Simulation summary

When monoclinic C$_{8}$H$_{6}$N$_{2}$S$_{6}$ (No. 14) (at 0.5 GPa) is calculated with r²SCAN+D3(BJ) (remark: without LO-TO splitting), the top zone-centre optical mode is 3173 cm^-1.